DFT results

GaInTe2 [P-6m2, No. 187] by MACE-MPA-0+D3(BJ) (machine-learned potential) → volume 32 Å³/atom
Nb3Zr2N5 [R-3m, No. 166], pressure: 4.5 GPa by DFT (r2SCAN) (remark: doubtful) → density of states within about 0.2 eV of the Fermi level 0.439 states/eV per atom
tin(IV) oxide [C2221, No. 20] by DFT (PBE) (remark: without LO-TO splitting) → highest zone-center phonon frequency 883 cm-1; vs expt.: SnO2 (rutile, P42/mnm): highest zone-centre phonon 777 cm⁻¹ (single crystal, B2g mode)
Ga3InTeSe3 [P3m1, No. 156], +0.75% (0001) biaxial strain by r2SCAN+rVV10 (remark: without LO-TO splitting) → highest zone-center phonon frequency 294 cm-1